Simulation summary

compound & case & theory & remark & isotropic N-14 hyperfine coupling constant of the atom with the largest spin density, charge state +1 [MHz] \\
\hline
N_O + F near the interface of amorphous Al2O3 on amorphous InGaZnO4 & at a depth of 0.2 Å in amorphous InGaZnO4 from interface 1 & HSE06 & one site in one model; this method missed its lab check & 42.1 \\